DFT results

orthorhombic Th2Al2C3 (thorium aluminum carbide) in Pnnm / DFT-r2SCAN / colour CIELAB (L*) 74 / colour CIELAB (a*) 0.00 / colour CIELAB (b*) -1 / colour CIELAB (C*) 1
Y2NiPt4Si3 in P-4m2 / DFT-r2SCAN / colour CIELAB (L*) 76 / colour CIELAB (a*) -2 / colour CIELAB (b*) 10 / colour CIELAB (C*) 10